First-principles data

crystal & method & remark & log10 of the reaction frequency per molecule (s⁻¹) in 100 Pa of co-reactant at 200 °C & log10 of the reaction frequency per molecule (s⁻¹) in 100 Pa of co-reactant at 300 °C & log10 of the reaction frequency per molecule (s⁻¹) in 100 Pa of co-reactant at 400 °C \\
\hline
gas-phase reaction NiI2 + SiH4 → NiHI + SiH3I & transition-state theory on ωB97M(2)//PBE0-D3(BJ) & not checked against measurements; the saddle lies below the separated products; oxidative addition wasn't searched & -3.6 & -2.2 & -1.2 \\
gas-phase reaction Ga(OEt)3 + H2S → Ga(OEt)2(SH) + EtOH & transition-state theory on CCSD(T)//PBE0-D3(BJ) & not checked against measurements; the reactants first form a complex; the barrier from the reactants' complex may be much higher & 3.8 & 3.5 & 3.3 \\